DFT results

PBEsol on rescaled r2SCAN geometries run on Os (space group P6_3/mmc), isolated [0001] nanowire with a diameter of 1.24 nm, made, 37-atom repeat unit, axial transport at 300 K (remark: not checked against measurements; functionals differ widely on its moments) finished: (σ/τ)/(σ/τ)_bulk at equal constant τ = 0.178